Calculated properties

When CsGeClF2 (P21/m) is calculated with r2SCAN+rVV10, the mean Bader basin volume (Cs) is 36.7 Å³, the mean Bader basin volume (Ge) is 19.5 Å³, the mean Bader basin volume (Cl) is 31.3 Å³ and the mean Bader basin volume (F) is 17.4 Å³.
When AlPbNaF6 (P-31c, trigonal) is calculated with DFT (r2SCAN), the mean Bader basin volume (Na) is 7.9 Å³, the mean Bader basin volume (Pb) is 22.5 Å³, the mean Bader basin volume (Al) is 3.0 Å³ and the mean Bader basin volume (F) is 15.6 Å³.
When AlGa2Sc6 (P-62m, hexagonal) is calculated with DFT (r2SCAN), the mean Bader basin volume (Sc) is 14.7 Å³, the mean Bader basin volume (Ga) is 33.5 Å³ and the mean Bader basin volume (Al) is 36.1 Å³.
When Ge2SiF8 (C2/m, monoclinic) is calculated with r2SCAN+rVV10, the mean Bader basin volume (Ge) is 16.7 Å³, the mean Bader basin volume (Si) is 2.3 Å³ and the mean Bader basin volume (F) is 13.9 Å³.
We ran r2SCAN+rVV10 on Bi2RaLi4 (R-3m, rhombohedral) and found that its mean Bader basin volume (Li) is 4.4 Å³, its mean Bader basin volume (Ra) is 35.9 Å³ and its mean Bader basin volume (Bi) is 67.1 Å³.
When C10H12FeN6O2PdS4 (P-1) is calculated with r2SCAN+rVV10, the mean Bader basin volume (S) is 25.9 Å³.
We ran r2SCAN+rVV10 on N (P42/mnm) and found that its mean Bader basin volume (N) is 19.1 Å³.
We ran DFT (r2SCAN) on Na3PdGa3O8 (R-3m) and found that its mean Bader basin volume (Na) is 7.9 Å³, its mean Bader basin volume (Pd) is 10.9 Å³, its mean Bader basin volume (Ga) is 7.2 Å³ and its mean Bader basin volume (O) is 13.6 Å³.
We ran r2SCAN+rVV10 on LaYSb2 (R-3m) and found that its mean Bader basin volume (La) is 24.0 Å³, its mean Bader basin volume (Y) is 17.2 Å³ and its mean Bader basin volume (Sb) is 43.6 Å³.
When Al11FeCa (C2/m, monoclinic) is calculated with DFT (r2SCAN), the mean Bader basin volume (Ca) is 13.8 Å³, the mean Bader basin volume (Fe) is 22.1 Å³ and the mean Bader basin volume (Al) is 16.5 Å³.
When RaAtF (P4/nmm, tetragonal) is calculated with r2SCAN+rVV10, the mean Bader basin volume (Ra) is 29.5 Å³, the mean Bader basin volume (At) is 51.4 Å³ and the mean Bader basin volume (F) is 15.3 Å³.
We ran DFT (r2SCAN) on SrVO2(SeO3)F (Pbca) and found that its mean Bader basin volume (Sr) is 16.7 Å³, its mean Bader basin volume (V) is 6.6 Å³, its mean Bader basin volume (Se) is 15.5 Å³, its mean Bader basin volume (O) is 15.0 Å³ and its mean Bader basin volume (F) is 13.1 Å³.
We ran r2SCAN+rVV10 on Sn4GeSe6 (Cc) and found that its mean Bader basin volume (Sn) is 28.1 Å³, its mean Bader basin volume (Ge) is 15.1 Å³ and its mean Bader basin volume (Se) is 34.5 Å³.
When LiScGe2O6 (P21/c) is calculated with DFT (r2SCAN), the mean Bader basin volume (Li) is 3.3 Å³, the mean Bader basin volume (Sc) is 8.4 Å³, the mean Bader basin volume (Ge) is 7.7 Å³ and the mean Bader basin volume (O) is 15.1 Å³.
When Ga2Ni2Mg (P4/mbm, tetragonal) is calculated with DFT (r2SCAN), the mean Bader basin volume (Mg) is 5.9 Å³, the mean Bader basin volume (Ni) is 15.8 Å³ and the mean Bader basin volume (Ga) is 14.9 Å³.
We ran r2SCAN+U on K2TlPuCl6 (P21/c) and found that its mean Bader basin volume (K) is 22.5 Å³, its mean Bader basin volume (Tl) is 32.9 Å³, its mean Bader basin volume (Pu) is 20.4 Å³ and its mean Bader basin volume (Cl) is 36.7 Å³.
We ran r2SCAN+rVV10 on C8H12N2S4 (P2_1/c, monoclinic) and found that its mean Bader basin volume (C) is 8.4 Å³, its mean Bader basin volume (H) is 6.0 Å³, its mean Bader basin volume (N) is 15.3 Å³ and its mean Bader basin volume (S) is 26.0 Å³.
We ran DFT (r2SCAN) on Pd4TiZrHfAs4 (Pm, monoclinic) and found that its mean Bader basin volume (Hf) is 13.7 Å³, its mean Bader basin volume (Zr) is 13.8 Å³, its mean Bader basin volume (Ti) is 10.9 Å³, its mean Bader basin volume (Pd) is 18.1 Å³ and its mean Bader basin volume (As) is 20.8 Å³.
When InPd5Mn4 (Pmmm, orthorhombic) is calculated with DFT (r2SCAN), the mean Bader basin volume (Mn) is 11.6 Å³, the mean Bader basin volume (Pd) is 18.1 Å³ and the mean Bader basin volume (In) is 15.9 Å³.
We ran DFT (r2SCAN) on Ba2ZnIn3Ga4 (P-4m2) and found that its mean Bader basin volume (Ba) is 27.8 Å³, its mean Bader basin volume (Zn) is 21.1 Å³, its mean Bader basin volume (In) is 26.6 Å³ and its mean Bader basin volume (Ga) is 23.9 Å³.
When Pt7ScP2 (I4/mmm, tetragonal) is calculated with DFT (r2SCAN), the mean Bader basin volume (Sc) is 9.1 Å³, the mean Bader basin volume (Pt) is 17.7 Å³ and the mean Bader basin volume (P) is 11.2 Å³.
We ran r2SCAN+U on MnZnMg2O4 (I-42m, tetragonal) and found that its mean Bader basin volume (Mg) is 5.1 Å³, its mean Bader basin volume (Zn) is 10.9 Å³, its mean Bader basin volume (Mn) is 12.1 Å³ and its mean Bader basin volume (O) is 16.1 Å³.
We ran r2SCAN+rVV10 on ZrMnRb2S4 (Fddd, orthorhombic) and found that its mean Bader basin volume (Rb) is 30.4 Å³, its mean Bader basin volume (Mn) is 14.1 Å³, its mean Bader basin volume (Zr) is 14.7 Å³ and its mean Bader basin volume (S) is 38.2 Å³.
When Zr4O5N2 (P1, triclinic) is calculated with DFT (r2SCAN), the mean Bader basin volume (Zr) is 10.3 Å³, the mean Bader basin volume (O) is 12.1 Å³ and the mean Bader basin volume (N) is 14.9 Å³.